Formula; System; Theory; Remark; Thermodynamically stable charge state across the entire band gap of Si [e]
O vacancy with added 2 H near the interface of Al-doped HfO2/SiO2 on Si(001); 0.5 Å into the amorphous SiO2 from interface 2, the first interface of SiO2 with HfO2; r2SCAN meta-GGA; "one site in one model; shallow levels aren't counted"; 0.00